| Crystal | Symmetry | experiment | Functional | Result |
|---|---|---|---|---|
| Rb₃CsS₂ | P2₁/m, no. 11 | - | hybrid DFT (HSE06) | computed band gap 3.22 eV |
| rocksalt YSb | Fm-3m, no. 225 | formation enthalpy = -53 kcal/mol (NaCl type) | DFT-PBE | energy of formation -1.18 eV/atom |
| TaAgRb₂S₄ | Fddd, no. 70 | - | hybrid DFT (HSE06) | energy of formation -1.17 eV/atom |
| LiRhIn2 | Fm-3m | - | DFT (r2SCAN) | volume 16.9 Å³/atom |